DFT results

According to DFT-HSE06, HOF (space group P212121) has a computed minimum direct energy gap of 5.80 eV.
According to DFT-r2SCAN, PdLa (space group Pm-3m) has an incompressibility of 74 GPa.
At the DFT-HSE06 level, Al4Mg12Li4SiAs12 (space group I23) shows an E_f of -0.55 eV atom⁻¹.
According to r2SCAN+U, the PtNi6O8(100) surface (space group Fm-3m) has an E_surf of 1.27 J m⁻².
At the DFT-r2SCAN level, InTl2SbSe4 (space group R-3m) shows a G-modulus of 21 GPa and a Young's modulus E of 54 GPa.
According to r2SCAN+rVV10, calcium peroxide (CaO2) (space group P3121) has a volume per atom of 12.6 A^3/atom.
At the r2SCAN+rVV10 level, Si3C2 (space group R3m) shows a computed VBM–CBM gap of 0.00 eV.
According to DFT-HSE06, Li2GeSe3 (space group Cmc21) has a computed minimum direct energy gap of 1.50 eV and a computed band gap including spin-orbit coupling of 1.45 eV.